First-principles data

amorphous In-Ga-Zn oxide (In:Ga:Zn = 1:1:2), O atom (bonded to 1 In and 3 Zn; 3.27 Å from the defect) at an O vacancy (charge 0; the missing O was bonded to 1 In, 1 Ga and 2 Zn; nearest metals Ga at 1.7 Å, Zn at 1.7 Å, In at 1.8 Å, Zn at 2.3 Å and In at 3.4 Å) by HSE06 on r2SCAN geometries (remark: such values missed their lab check; a learned potential made the glass) => quadrupole coupling C_Q of ¹⁷O 3.77 MHz
amorphous InGaZnO_x (In/Ga/Zn molar ratio 4/1/1), O atom (bonded to 3 In at 2.06 to 2.09 Å) (the higher in coupling of 2 such), defect-free, quenched sample 1 by r2SCAN with semicore states (remark: such values missed their lab check; a learned potential made the glass) => quadrupole coupling C_Q of ¹⁷O 5.47 MHz
amorphous Ga-Zn mixed oxide with a molar Ga-to-Zn ratio of 1:2, O atom (bonded to 4 Zn at 1.93 to 2.13 Å), defect-free, quenched sample 1 by r2SCAN with semicore states (remark: such values missed their lab check; a learned potential made the glass) => quadrupole coupling C_Q of ¹⁷O -2.19 MHz
amorphous InGaZnO_x (In/Ga/Zn molar ratio 2/1/2), O atom (bonded to 3 In; 3.25 Å from the defect) at an O vacancy (charge 0; the missing O was bonded to 2 In, 1 Ga and 1 Zn; nearest metals Zn at 1.5 Å, In at 1.9 Å, Ga at 2.5 Å, In at 2.6 Å and Zn at 3.1 Å) by HSE06 on r2SCAN geometries (remark: such values missed their lab check; a learned potential made the glass) => quadrupole coupling C_Q of ¹⁷O 5.44 MHz
low-density a-InGaZnO4 (ρ = 4.75 g/cm³), O atom (of a hydroxyl; neighbours Ga at 1.89 Å (which has 4 O), In at 2.17 Å (5 O); H at 0.977 Å; 0.98 Å from the defect) at interstitial H (charge +1; as a hydroxyl; nearest metals Ga at 2.5 Å, Ga at 2.7 Å, In at 2.8 Å, Ga at 3.3 Å and Ga at 3.9 Å) by DFT-r2SCAN (remark: such values missed their lab check; a learned potential made the glass; includes a lasting rearrangement of the glass; the sign means little, as η is near 1) => quadrupole coupling C_Q of ¹⁷O -5.74 MHz, field-gradient asymmetry η 0.97
amorphous InGaZnO_x (In/Ga/Zn molar ratio 1/3/2), O atom (bonded to 2 Ga and 1 Zn at 1.80 to 1.92 Å), defect-free, quenched sample 2 by r2SCAN with semicore states (remark: such values missed their lab check; a learned potential made the glass) => quadrupole coupling C_Q of ¹⁷O 5.39 MHz
amorphous In-Ga-Zn oxide (In:Ga:Zn = 3:1:1), O atom (bonded to 4 In; 2.80 Å from the defect) at interstitial H (charge -1; as H on metal; nearest metals In at 1.8 Å, In at 2.2 Å, Ga at 2.6 Å, In at 2.8 Å and In at 3.4 Å) by DFT-r2SCAN (remark: such values missed their lab check; a learned potential made the glass; usually not the lowest form at this charge; includes a lasting rearrangement of the glass) => quadrupole coupling C_Q of ¹⁷O -2.81 MHz, field-gradient asymmetry η 0.43
amorphous In-Ga-Zn oxide (In:Ga:Zn = 2:2:1), O atom (bonded to 2 In and 1 Ga at 1.85 to 2.11 Å), defect-free, quenched sample 4 by HSE06 on r2SCAN geometries (remark: such values missed their lab check; a learned potential made the glass) => quadrupole coupling C_Q of ¹⁷O 4.75 MHz
amorphous InGaZnO_x (In/Ga/Zn molar ratio 2/1/1), O atom (bonded to 2 In and 2 Zn at 1.95 to 2.34 Å), defect-free, quenched sample 4 by LAK on r2SCAN geometries (remark: such values missed their lab check; a learned potential made the glass) => quadrupole coupling C_Q of ¹⁷O 1.20 MHz
amorphous InGaZnO_x (In/Ga/Zn molar ratio 4/2/3), O atom (bonded to 1 In, 2 Ga and 1 Zn at 1.93 to 2.22 Å), defect-free, quenched sample 1 by HSE06 on r2SCAN geometries (remark: such values missed their lab check; a learned potential made the glass) => quadrupole coupling C_Q of ¹⁷O -2.33 MHz
amorphous In-Ga mixed oxide with a molar In-to-Ga ratio of 1:2, O atom (bonded to 3 Ga; 3.68 Å from the defect) at interstitial H (charge +1; as a hydroxyl; nearest metals Ga at 2.4 Å, Ga at 2.5 Å, In at 2.6 Å, In at 2.9 Å and In at 3.1 Å) by LAK on r2SCAN geometries (remark: such values missed their lab check; a learned potential made the glass) => quadrupole coupling C_Q of ¹⁷O 5.12 MHz
amorphous In-Ga mixed oxide with a molar In-to-Ga ratio of 3:1, O atom (bonded to 2 In and 1 Ga; 2.46 Å from the defect) at interstitial H (charge -1; as H on metal; nearest metals In at 1.8 Å, In at 2.0 Å, Ga at 2.4 Å, In at 2.9 Å and In at 3.5 Å) by DFT-r2SCAN (remark: such values missed their lab check; a learned potential made the glass; usually not the lowest form at this charge; includes a lasting rearrangement of the glass) => quadrupole coupling C_Q of ¹⁷O 5.01 MHz, field-gradient asymmetry η 0.26